In12Ga11Ge2P23 [Pm]; r²SCANh; magnetic moment: 0.00 Bohr magnetons per atom
wurtzite silver monobromide; r²SCAN+rVV10; magnetic moment: 0.00 Bohr magnetons per atom
BaSrHf2O6 [Fm-3m]; DFT (r2SCAN); magnetic moment: 0.00 Bohr magnetons per atom
K2ReO4 [I4/mmm]; DFT (r2SCAN); magnetic moment: 0.00 Bohr magnetons per atom
BaIn2Te2 [Pmm2]; r²SCAN+rVV10; magnetic moment: 0.00 Bohr magnetons per atom
BaNiP2O7 (barium nickel diphosphate) [P2_1/c]; r²SCAN+U (remark: the magnetic order is undecided); magnetic moment: 0.00 Bohr magnetons per atom
AgHg2Nb3O10 [P3m1]; HSEsol; magnetic moment: 0.00 Bohr magnetons per atom
ThPdSiO [P4/nmm]; DFT-PBEsol; magnetic moment: 0.00 Bohr magnetons per atom
Cs2ZnTe2 [P4_2/mcm]; DFT-PBEsol; magnetic moment: 0.00 Bohr magnetons per atom
Be2GaPN4 [Pmn2_1]; DFT (r2SCAN); magnetic moment: 0.00 Bohr magnetons per atom
GaF (gallium(I) fluoride) [P4/nmm]; DFT (r2SCAN); magnetic moment: 0.00 Bohr magnetons per atom
Pb3TiO8 [P2/c]; r²SCAN+rVV10; magnetic moment: 0.00 Bohr magnetons per atom
SbAs3 [Cm]; r²SCAN+rVV10; magnetic moment: 0.00 Bohr magnetons per atom
Co5Ru3Al2 [P4/mmm]; DFT (r2SCAN); magnetic moment: 0.00 Bohr magnetons per atom
Ba2CeThO6 [P21/c]; DFT (r2SCAN); magnetic moment: 0.00 Bohr magnetons per atom
ScWCN [P63mc]; DFT (r2SCAN); magnetic moment: 0.00 Bohr magnetons per atom